Calculated properties

Compound	Space group	System	Functional	Result
Rh3CoNi12	No. 123	Pt_Ni (site 2 of 5), Pt doping level: 8.33%	hybrid DFT (HSE06)	density of electronic states g(E) within roughly 0.4 eV on either side of the Fermi level 0.436 states/eV per atom; spin polarization near EF -44.97 %; M_tot per cell 15.84 Bohr magnetons; maximum spin magnetic moment on a single atom 2.234 Bohr magnetons
Mg5RhCu4	No. 123	neutral V_Cu (14-fold site), supercell size: 40 atoms	DFT (r2SCAN)	density of electronic states g(E) within roughly 0.4 eV on either side of the Fermi level 0.306 states/eV per atom
rock-salt HfN	Fm-3m	Al substituting for Hf, 1 in 16	DFT (r2SCAN)	density of electronic states g(E) within roughly 0.4 eV on either side of the Fermi level 0.274 states/eV per atom
Y5Rh2Pd	No. 69	neutral N_i, supercell size: 32 atoms	r2SCAN+SOC	density of electronic states g(E) within roughly 0.4 eV on either side of the Fermi level 0.722 states/eV per atom
PdNi2Sn	No. 123	In_Sn, In doping level: 12.5%	HSE12s	density of electronic states g(E) within roughly 0.4 eV on either side of the Fermi level 0.473 states/eV per atom
NbSn3S7Se	P3m1	Te substituting for Se, 1 in 4	HSE06+D3(BJ)	density of electronic states g(E) within roughly 0.4 eV on either side of the Fermi level 0.146 states/eV per atom
Zr6RuBi2	No. 157	neutral Ru_Bi, supercell size: 27 atoms	DFT-PBEsol	density of electronic states g(E) within roughly 0.4 eV on either side of the Fermi level 0.983 states/eV per atom
Al5N4As	No. 8	In_Al (next to 4 N), substitution level 1/15	DFT (r2SCAN)	density of electronic states g(E) within roughly 0.4 eV on either side of the Fermi level 0.089 states/eV per atom
IrPd7	Fm-3m	neutral Pd vacancy (next to 2 Ir and 10 Pd), 32-atom cell	DFT (r2SCAN)	density of electronic states g(E) within roughly 0.4 eV on either side of the Fermi level 1.525 states/eV per atom
Sr2CuO2F2	No. 69	-	DFT-PBEsol	density of electronic states g(E) within roughly 0.4 eV on either side of the Fermi level 0.122 states/eV per atom
Pt2Pd9Ag	No. 123	neutral Ag_Pd (site 4 of 4), supercell size: 24 atoms	DFT-PBEsol	density of electronic states g(E) within roughly 0.4 eV on either side of the Fermi level 1.417 states/eV per atom
Hf2RhAu3	No. 99	neutral V_Au (next to 1 Au, 5 Hf and 4 Rh), supercell size: 24 atoms	DFT-PBEsol	density of electronic states g(E) within roughly 0.4 eV on either side of the Fermi level 0.458 states/eV per atom
Ir3NiB3	No. 148	neutral Ni_Ir, supercell size: 28 atoms	DFT-PBEsol	density of electronic states g(E) within roughly 0.4 eV on either side of the Fermi level 0.372 states/eV per atom
Y5InAl4	No. 123	neutral V_Y (site 1 of 3), supercell size: 40 atoms	hybrid DFT (HSE06)	density of electronic states g(E) within roughly 0.4 eV on either side of the Fermi level 0.414 states/eV per atom
SrHfP2	R3m	neutral Sr vacancy, 28-atom cell	TASK	density of electronic states g(E) within roughly 0.4 eV on either side of the Fermi level 0.220 states/eV per atom
HfPdAu2	No. 59	-	DFT-PBEsol	density of electronic states g(E) within roughly 0.4 eV on either side of the Fermi level 0.389 states/eV per atom